Calculated properties

clean tungsten (110) surface, reaction [C5H7N2]* + Mo(CO)6 → [C5H7N2]Mo(CO)5* + CO at a full inhibitor layer of 1,3-dimethylimidazol-2-ylidene (bound by IMe → C5H7N2* + ½ H2; 3.4 per nm²), 1.48 nm² cell, gas at 10 Pa; transition-state theory on rev-vdW-DF2//r²SCAN+rVV10 (remark: not checked against measurements; from a constrained structure, not a true saddle; with estimated vibrations); log10 of the rate constant of the reaction from the adsorbed state in s⁻¹ (250 °C): -24.0
gaseous W(CO)4(PH3), name: tetracarbonyl(phosphine)tungsten; binary-encounter-Bethe (BEB) theory on Hartree-Fock orbitals with an ωB97M-V threshold (remark: not checked against measurements; Hartree-Fock's electronic state may differ from DFT's); total electron-impact ionization cross section at 8 eV: 0.187 Å²; total electron-impact ionization cross section at 10 eV: 1.43 Å²; total electron-impact ionization cross section at 12 eV: 2.62 Å²; total electron-impact ionization cross section at 15 eV: 4.22 Å²; total electron-impact ionization cross section at 20 eV: 7.70 Å²; total electron-impact ionization cross section at 30 eV: 13.9 Å²
amorphous In-Ga-Zn oxide (In:Ga:Zn = 2:3:1), Zn atom (neighbours O at 1.99, 2.01, 2.03 and 2.18 Å; nearest metal Ga at 3.15 Å; 2.03 Å from the defect) at an O vacancy (charge +1; the missing O was bonded to 2 Ga and 1 Zn; nearest metals Ga at 1.8 Å, Zn at 2.0 Å, In at 2.5 Å, Ga at 3.0 Å and Zn at 3.2 Å); LAK on r²SCAN geometries (remark: not checked against measurements; a learned potential made the glass; it may ionize in a larger cell; the isotropic part lacks core polarization; this form is never the stable one in HSE06); isotropic ⁶⁷Zn hyperfine coupling: 62.3 MHz; principal ⁶⁷Zn hyperfine value (smallest in size): 58.0 MHz; principal ⁶⁷Zn hyperfine value (middle in size): 59.6 MHz; principal ⁶⁷Zn hyperfine value (largest in size): 69.2 MHz
the aqueous equilibrium [WF5(H2O)] + F⁻ ⇌ [WF6]⁻ + H2O; r²SCAN-D4/SMD//B3LYP-D4 with no outer waters (remark: the same calculation in ωB97M-V/SMD missed its lab check; the method's mean absolute error on like measurements is 8.8 log units); log10 of the binding constant at 25 °C: 25.4
ZB ZnO containing 4.17% cadmium (cation basis), stress-free, one quasi-random Zn46Cd2O48 cell; r²SCAN+rVV10; mean Bader charge of Zn: 1.28 e; mean Bader charge of Cd: 1.20 e; mean Bader charge of O: -1.28 e
the gas-phase ligand exchange ZrCl4 + Si2H6 → ZrHCl3 + SiH3SiH2Cl; transition-state theory with Eckart tunneling on ωB97M-V//ωB97X-D3(BJ) (remark: not checked against measurements); log10 of the reaction probability per collision (100 °C, high-pressure limit): -20.7; log10 of the reaction probability per collision (200 °C, high-pressure limit): -17.4; log10 of the reaction probability per collision (300 °C, high-pressure limit): -15.2; log10 of the reaction probability per collision (400 °C, high-pressure limit): -13.6
ordered Hf₀.₅Zr₀.₅O₂ (Pc, monoclinic), zirconium–oxygen divacancy, an ordered alloy, in its lowest form at each charge; HSEsol (remark: not checked against measurements); relaxation volume (charge -3, Fermi level at the valence band top): 6.7 Å³; relaxation volume (charge -3, Fermi level at the conduction band bottom): -0.1 Å³
4-atom platinum cluster on the (111) surface of aluminum, lowest heaped or upright form; r²SCAN+rVV10; shortest Pt-Pt distance within the cluster: 2.60 Å; shortest distance to a surface Al atom: 2.37 Å; net Hirshfeld spin moment on the cluster: 0.0 μB; adhesion energy against the free cluster frozen in this shape (positive if bound): 13.95 eV
rutile GeO2 (P42/mnm), Sb on Ge's site, charge +1, no free-carrier scattering, 1e20 defects/cm³; HSE06 (partly with r²SCAN force constants) + T-matrix and Boltzmann transport (remark: the same calculation in r2SCAN missed its lab check on dopants that give free carriers; the defect's scattering is probably a little low); lattice thermal conductivity at 300 K (perpendicular to c): 39.7 W/(m K); lattice thermal conductivity at 300 K (along c): 64.8 W/(m K)
aqueous-phase reaction of HF₂⁻ with Si(SiH₃)₂(OH)-SiH₃ (Si cluster model) that breaks the Si-Si bond, 6 further explicit waters, etchant at 1 mol/L, associative path; r²SCAN-D4/SMD//B3LYP-D4 (remark: this method missed its lab check); Gibbs energy barrier at 25 °C (largest rise from the reactants or any minimum reached first): 87.1 kJ/mol; log10 of the Eyring rate per bond in s⁻¹ (25 °C, 1 mol/L of etchant): -2.5
pristine C54-TiSi₂(001), reaction HfCl4 → HfCl3* + Cl*, 1.57 nm² cell; RPBE//r²SCAN+rVV10 (remark: r2SCAN+rVV10 missed its lab check on barriers; an unconfirmed saddle; other bonds change too; the saddle may be that of another motion; the slab has a lower form); activation barrier (from the adsorbed state): 0.12 eV; transition-state energy (relative to the separated reactants): -1.59 eV
hcp Ru(0001) / Ti-terminated Mn5Si3-type Ti5Si3(10-10) junction, listed from the bottom up, matched at 17:3 surface cells, strained by up to 2.5%, each crystal's close-packed rows turned from the last one's by 13°; r²SCAN (remark: this method missed its lab check; an idealized interface); work of adhesion (between the lower Ru and the upper Ti5Si3): 4.68 J/m²
β-gallium oxide, O interstitial paired with Al substituting for Ga, charge -1, spin 1/2, on the Ga site with 6 O at a mean 2.00 Å, about C1 symmetry, nucleus: O with 1 Al at 1.81 Å and 2 Ga at 1.88 to 1.93 Å, 2.12 Å from the atom with the most spin; DD-PBE0 on HSE06 geometries (remark: this charge is never the stable one); isotropic ¹⁷O hyperfine coupling a: -58.1 MHz; axial ¹⁷O hyperfine coupling b (A∥ = a + 2b): -30.8 MHz; quadrupole coupling eQVzz/h of ¹⁷O: 2.98 MHz; net spin on the atom (in its Voronoi cell): 0.168 electrons
pair of neutral F and Rb atoms in vacuum, lowest electronic state found, spin-unrestricted; scalar-relativistic r²SCAN; net number of unpaired spins (1.6 Å apart): 0.00; net number of unpaired spins (1.8 Å apart): 0.00
hafnium nitride (HfN) (Fm-3m, cubic), in shear on (001) along [110], other stresses relaxed; r²SCAN; stiffness of the softest long-wavelength acoustic wave (at 24.5% shear strain): 38.6 GPa
α-quartz silica, N substituting for O paired with Al substituting for Si, charge 0, C1 symmetry, atom: the defect's N, with 1 Si and 1 Al as neighbours; r²SCAN; single-atom (Einstein) wavenumber (stiffest axis, with all other atoms held): 786 cm-1; single-atom (Einstein) wavenumber (middle axis, with all other atoms held): 334 cm-1; single-atom (Einstein) wavenumber (softest axis, with all other atoms held): 285 cm-1
amorphous HfO₂ with 6.7×10¹⁴ OH/cm², reaction C2F3O2* + H* → CF3COOH at a full inhibitor layer of CF3COOH (bound by CF3COOH + OH* → C2O2F3* + H2O; 4.2 per nm²), 1.19 nm² cell; transition-state theory on ωB97M-V//r²SCAN+rVV10 (remark: r2SCAN+rVV10 missed its lab check on layers' densities and losses; an upper limit; one patch of a glass that a learned potential made); Arrhenius activation energy of the forward reaction (250 °C): 1.66 eV; log10 of the rate constant of the forward reaction in s⁻¹ (250 °C): -3.2
aqueous cleavage of the Si-O bond of Si(CH3)-O at a corner of the cage Si4O6, whose other corners bear H (a cluster model of a low-k organosilicate) by H3PO4, 3 further explicit waters, etchant at 1 mol/L, associative path; ωB97M-V/C-PCM//B3LYP-D4 (remark: this method missed its lab check; in ωB97M-V/SMD it lies below a neighboring minimum, so is no barrier from that side); Gibbs energy of the first transition state relative to the separated reactants (Si-O forms and H transfer, 25 °C): 60.6 kJ/mol
6-atom tin cluster on oxygen-covered Ru(0001) (1/4 monolayer, hcp hollows, 2×2), unreacted with the surface; PBEsol (remark: the same calculation in r2SCAN+rVV10 missed its lab check; a larger cell may hold a lower, longer shape); energy of the heaped or upright form less the flat-lying form: 0.99 eV
gas-phase dissociation Ru(PhEt)(cod) → Ru(PhEt) + cod, PhEt: ethylbenzene, cod: 1,5-cyclooctadiene; r²SCAN-D4//ωB97X-D3(BJ) (remark: not checked against measurements); bond dissociation energy at 0 K: 3.91 eV
Pca21-phase ZrO₂ in which Ce fills adjacent cation planes normal to b in turn, on 6.25% of the cation sites, stress-free, Zr30Ce2O64 cell; r²SCAN+rVV10; mean Born effective charge of Ce: 5.54 e; mean Born effective charge of Zr: 5.41 e; mean Born effective charge of O: -2.71 e
titanium (Ti) (P6₃/mmc, hexagonal), I_2 stacking fault on (0001), under 3% compressive strain along the plane's normal, counting the work against that constant stress; r²SCAN (remark: not checked against measurements); fault energy: 395 mJ/m²
monoclinic Hf₀.₅Zr₀.₅O₂, space group P21/c, doped with scandium (12.5% of cation sites) and containing 3.12% compensating oxygen vacancies, clamped to the polar phase's (111) plane at +2% biaxial strain, in its own lowest orientation, one quasi-random Hf14Zr14Sc4O62 cell; r²SCAN+rVV10; density: 7.634 g/cm³; effective polar phonon frequency: 339 cm-1
monoclinic HfO₂, space group P21/c, doped with lanthanum (6.25% of cation sites) and containing 1.56% compensating oxygen vacancies, clamped to the polar phase's (001) plane at +2% biaxial strain, in its own lowest orientation, one quasi-random Hf30La2O63 cell; PBEsol (remark: not checked against measurements); mean static permittivity (at fixed strain): 19.2; static permittivity normal to the film (at fixed strain, with its long axis in the film's plane and its twofold axis in the film's plane): 22.0; mean optical permittivity: 4.92; lowest principal static permittivity (at fixed strain): 16.3; middle principal static permittivity (at fixed strain): 19.3; highest principal static permittivity (at fixed strain): 22.0